DFT results

Formula & Case & Method & Remark & Elastic constant C44 [GPa] & Elastic constant C55 [GPa] & Elastic constant C66 [GPa] \\
\hline
polar orthorhombic (Pca21) ZrO2 with Sr on 3.12% of the cation sites and compensating vacancies on 1.56% of the O sites & (001) film at +1% biaxial strain, one quasi-random Zr31SrO63 cell, single domain, axis 1 the long one and 3 along the polarization as counted from fluorite & LDA & not checked against measurements & 81 & 79 & 108 \\